At the PBE level, MnP-type WP in Pnma, No. 62 (at 12 GPa) shows a longest W–neighbour distance in the first coordination sphere of 2.511 Å and a volumetric strain of -4.859 %.